{"compound": "2% biaxially tensile-strained free-standing ML 2H-MoS2 containing one Cl_S defect", "method": "HSE06", "remark": "such sites, shapes and spins missed their lab check", "net magnetic moment from spin at q = -1 [μB]": 2, "d_NN(Cl–Mo), q = -1 [Å]": 2.56, "Bader net charge on chlorine in charge state -1 [e]": -0.57}
{"compound": "O interstitial near the amorphous Al2O3/amorphous InGa3Zn2O8 interface", "system": "z = 2.9 Å into a-Al2O3 (z = 0 at interface 2), nearest bonded atoms 4 Al at q = +2 and 3 Al at q = -2", "method": "HSE06", "remark": "one site in one model; the defect moves or rebonds away from this site", "total spin moment in charge state +2 [μB]": 0.00, "d_min of the O atom (bond to Al, q = +2) [Å]": 1.794, "intrinsic atomic orbital (IAO) partial charge of O in charge state +2 [e]": -0.87}
{"compound": "single Cl atom on a pristine freestanding 1H-WS2 monolayer", "system": "permeation TS", "method": "r2SCAN+rVV10", "total spin magnetic moment [μB]": 1}
{"compound": "single oxygen vacancy with 2 extra H near the amorphous SiO2/amorphous InGaZnO4 heterointerface (model 2)", "system": "distance from interface 1 into the amorphous SiO2: 5.7 Å", "method": "HSE06", "remark": "one site in one model; the passivant doesn't stay bonded at the defect", "total spin moment in charge state +2 [μB]": 0.00}